r2SCAN+rVV10 run on CoRh4Ti5 [No. 123] finished: DOS within ~0.2 eV of E_F = 1.212 states/eV per atom